First-principles data

DFT-PBEsol run on TiVSi4 (titanium vanadium silicide) [F222], (110) facet, t_film = 6.0 Å finished: mean distance to the nearest neighbour = 2.442 Å, distance between the film's outermost nuclei = 5.132 Å, shortest distance between two atoms = 2.399 Å
DFT-PBE run on TiNbRu2, (110) film, about 9 Å thick, with Co for the outermost Ru (remark: doubtful) finished: density of states within about 0.2 eV of the Fermi level = 0.894 states/eV per atom
SCAN run on magnesium germanium nitride [P3m1], (11-20) facet, t_film = 8.0 Å (remark: doubtful: it includes the strain energy of another functional's geometry) finished: surface energy = 1.3 J/m2
r²SCAN+rVV10 run on ThCr2Si2-type BaPd2As2 [I4/mmm], K substituting for Ba, 1 in 5 (remark: doubtful: it includes the strain energy of another functional's geometry) finished: substitution energy = 1.9 eV